Computed values

1. KNa2As (potassium sodium arsenide) (Pmmn): HSE03 volume 30.1 Å³ per atom
2. Cu2Si (copper silicide) (Fm-3m): r2SCAN-L density of states within about 0.2 eV of the Fermi level 0.380 states/eV per atom, mean Fermi velocity 10.35 10⁵ m/s
3. FrRb3I4 (francium rubidium iodide) (Cmmm): DFT (PBEsol) transverse speed of sound in a polycrystal 1.109 km/s, elastic Debye temperature 99.35 K
4. CaZrPbO5 (calcium zirconium lead oxide) (P-1): hybrid DFT (HSE06) calculated smallest direct gap 3.143 eV
5. RbLi2Sb (rubidium lithium antimonide) (R-3m): DFT (PBEsol) formation energy -0.57 eV per atom
6. diamond (carbon), +1.2% axial strain in the [111] direction: DFT (r2SCAN) lattice constant a 3.576 Å, density 3.489 g/cm³, mean distance to the nearest neighbour 1.544 Å, shortest distance from C to its first shell of neighbours 1.544 Å, longest distance from C to its first shell of neighbours 1.561 Å, mean transverse strain -0.053 %; vs experiment: C (diamond, Fd-3m): a = 3.567 Å (298 K, recovered after high-pressure laser heating, powder XRD); unstrained C (diamond, Fd-3m): density = 3.51 g/cm³ (298 K, type I)
7. zinc-blende SiGe, -0.5% axial strain in the [110] direction: PBEsol+SOC calculated smallest direct gap 1.602 eV
8. TiAu4 intermetallic (I4/m): hybrid DFT (HSE06) (remark: doubtful: the average over energy may be far from the value at the Fermi level itself, and can even change the other way) density of states within about 0.2 eV of the Fermi level 0.337 states/eV per atom
9. SrAlInSnO6 (R3): MACE-MPA-0 (machine-learned potential) volume 12.6 Å³ per atom
10. ZrNi6Al intermetallic (P4/mmm): DFT (r2SCAN) lattice constant a 3.663 Å, lattice constant c 7.073 Å, density 8.230 g/cm³, mean distance to the nearest neighbour 2.500 Å, shortest distance from Al to its first shell of neighbours 2.469 Å, longest distance from Al to its first shell of neighbours 2.590 Å
11. MoAl intermetallic (P4/nmm): DFT (r2SCAN) density 6.703 g/cm³, mean distance to the nearest neighbour 2.687 Å, lattice constant a 3.214 Å, lattice constant c 5.896 Å, mean distance from the Mo site to its 14 nearest neighbours 2.878 Å
12. CuAu-ordered copper aluminum selenide (P-4m2): r2SCAN+D3(BJ)-ATM energy relative to the I-42d structure 99.72 meV/atom
13. Mn2FeNi intermetallic (Pmm2): r2SCAN-L calculated band gap 0.00 eV
14. VMo2CrO6 (R3): rMS-RPBEl volume 10.0 Å³ per atom
15. Pd4Mg3Al intermetallic (I4/mmm): hybrid DFT (HSE06) calculated band gap 0.00 eV
16. Pb5S4Se (R3m): DFT (r2SCAN) density 6.984 g/cm³, mean distance to the nearest neighbour 2.730 Å, lattice constant a 5.068 Å, lattice constant c 39.86 Å, mean distance from the Pb site to its 4 nearest neighbours 2.878 Å
17. ScInAl2N4 (C2/m), +1.6% biaxial strain in the (100) plane, other dimensions held: DFT (r2SCAN) calculated smallest direct gap 2.551 eV
18. TiRhZn intermetallic (P-3m1): DFT (PBEsol) density of states within about 0.2 eV of the Fermi level 0.556 states/eV per atom, shear modulus (Hill average) 46.76 GPa, Young's modulus (Hill average) 128.8 GPa, elastic constant C11 285.7 GPa, elastic constant C12 131.9 GPa, elastic constant C13 111.8 GPa
19. Y6AlGaSe4 (C2/m), +1.5% biaxial strain in the (001) plane: DFT (LDA) calculated band gap 0.00 eV
20. TiRu6Rh intermetallic (Fm-3m): DFT (r2SCAN) volume 13.7 Å³ per atom
21. Na3LuF6 (sodium lutetium fluoride) (R3): r2SCAN+SOC volume 14.1 Å³ per atom
22. ZnCd3Se2Te2 (P3m1): Stillinger-Weber (force field) volume 29.4 Å³ per atom
23. NiCu3In2 intermetallic (P-3m1), -1.2% isotropic strain within the (10-10) plane: DFT (PBEsol) lowest optical phonon at the zone centre (negative if imaginary) 73.46 cm⁻¹
24. TaNaKRbSe4 (I-4): DFT (r2SCAN) mean electronic relative permittivity 3.721, long-wavelength refractive index (mean over directions) 1.929, birefringence (extraordinary less ordinary index) -0.013